CoHfV2 (P4mm) by r2SCAN meta-GGA → average volume per atom 14.6 Å3/atom
O3Sr5 (P4/nmm) by r2SCAN meta-GGA → average volume per atom 27.2 Å3/atom